## reaction Ru(PhEt)(chd)* → Ru(cyclo[CH2CHCHCHCHCH])(PhEt)* + H* on Ru(0001) precovered with 7.5 CO per nm², 1.59 nm² cell, PhEt: ethylbenzene, chd: 1,3-cyclohexadiene
harmonic transition-state theory on RPBE//rev-vdW-DF2 results
remark: may be too fast, as any rise to the separated fragments isn't counted; the reactant is unbound in this method, so this means little
log10(k1/s⁻¹), forward step, T = 200 °C: 13.0
log10(k1/s⁻¹), forward step, T = 300 °C: 13.1
log10(k1/s⁻¹), forward step, T = 400 °C: 13.1

## NH₃(ads) → NH₂(ads) + H(ads) on Me-amd-precovered (2.5 nm⁻²) Rh(111), 1.57 nm² cell, Me-amd: N,N'-dimethylacetamidinate
harmonic transition-state theory on RPBE//rev-vdW-DF2 results
log10(k1/s⁻¹), forward step, T = 200 °C: 2.8
log10(k1/s⁻¹), forward step, T = 300 °C: 4.7
log10(k1/s⁻¹), forward step, T = 400 °C: 6.1
log10 kb (s⁻¹ per site, unit coverages) at 300 °C: 4.0
decadic logarithm of the reactive sticking coefficient at 300 °C in the absence of blocking by the layer: -11.6

## Cl elimination from SiCl₂N(C(CH₃)(NCH(CH₃)₂))(CH(CH₃)₂)* on Ni/Si-terminated NiSi(010), lattice axes ordered b < a < c, yielding SiClN(C(CH₃)(NCH(CH₃)₂))(CH(CH₃)₂)* + Cl*
harmonic transition-state theory on r²SCAN+rVV10//rev-vdW-DF2 results
remark: the same calculation in rev-vdW-DF2 missed its lab check on barriers
log10(k1/s⁻¹), forward step, T = 200 °C: 10.4
log10(k1/s⁻¹), forward step, T = 300 °C: 10.8
log10(k1/s⁻¹), forward step, T = 400 °C: 11.0
log10 kb (s⁻¹ per site, unit coverages) at 300 °C: 6.2

## chlorine transfer to the surface (Al(CH₃)₂Cl* → Al(CH₃)₂* + Cl*) on θ-CuAl₂(001) with Al termination and an initial I adatom density of 6.8 nm⁻², in-plane cell area 1.46 nm²
harmonic transition-state theory on r²SCAN+rVV10//rev-vdW-DF2 results
remark: the same calculation in rev-vdW-DF2 missed its lab check on clean surfaces' barriers; the saddle has no imaginary mode on a rigid slab; the surface itself rearranges; may be too fast, as any rise to the separated fragments isn't counted
log10(k1/s⁻¹), forward step, T = 200 °C: 2.7
log10(k1/s⁻¹), forward step, T = 300 °C: 4.2
log10(k1/s⁻¹), forward step, T = 400 °C: 5.3

## the reaction Al(N(CH3)2)3* → Al(N(CH3)2)2* + N(CH3)2* on Al-terminated RuAl(100) precovered with 1.9 chd per nm², 1.61 nm² cell, chd: 1,3-cyclohexadiene
harmonic transition-state theory on r²SCAN+rVV10//rev-vdW-DF2 results
remark: the same calculation in rev-vdW-DF2 missed its lab check on clean surfaces' barriers; the layer rearranges into a higher form than its reference, and a lower one may exist; may be too fast, as any rise to the separated fragments isn't counted
log10(k1/s⁻¹), forward step, T = 200 °C: 4.6
log10(k1/s⁻¹), forward step, T = 300 °C: 6.1
log10(k1/s⁻¹), forward step, T = 400 °C: 7.1
decadic logarithm of the reactive sticking coefficient at 300 °C in the absence of blocking by the layer: -3.6

## reaction MoCp(CO)2(NO)* → Mo(CO)2(NO)* + (Cp)* on Mo(321) precovered with 10.8 H per nm², in-plane cell area 1.67 nm²
harmonic transition-state theory on r²SCAN+rVV10//rev-vdW-DF2 results
remark: the same calculation in rev-vdW-DF2 missed its lab check on clean surfaces' barriers; an adsorbed state may be short-lived; the barrier may be far too high, as the path may not begin at the reactant's lowest pose; only an estimate, as no saddle converged; may be too fast, as any rise to the separated fragments isn't counted
log10(k1/s⁻¹), forward step, T = 200 °C: -15.7
log10(k1/s⁻¹), forward step, T = 300 °C: -10.6
log10(k1/s⁻¹), forward step, T = 400 °C: -7.0

## adsorbed NH + adsorbed O → adsorbed OH + adsorbed N over Pt(111)
harmonic transition-state theory on rev-vdW-DF2 results
remark: this method missed its lab check on barriers
common logarithm of the rate constant of the forward reaction in s⁻¹ per site, at 200 °C and unit coverages: -2.1
common logarithm of the rate constant of the forward reaction in s⁻¹ per site, at 300 °C and unit coverages: 0.6
common logarithm of the rate constant of the forward reaction in s⁻¹ per site, at 400 °C and unit coverages: 2.5
log10 kb (s⁻¹ per site, unit coverages) at 300 °C: 3.3

## reaction Ni(CH3NC(CH3)NCH2)(Me-amd)* → Ni(Me-amd)* + CH3NC(CH3)NCH2* on Al-terminated NiAl(100), Me-amd: N,N'-dimethylacetamidinate
harmonic transition-state theory on r²SCAN+rVV10//rev-vdW-DF2 results
remark: the same calculation in rev-vdW-DF2 missed its lab check on barriers; an earlier saddle may be higher
log10(k1/s⁻¹), forward step, T = 200 °C: 1.8
log10(k1/s⁻¹), forward step, T = 300 °C: 3.6
log10(k1/s⁻¹), forward step, T = 400 °C: 4.9
log10 kb (s⁻¹ per site, unit coverages) at 300 °C: 0.0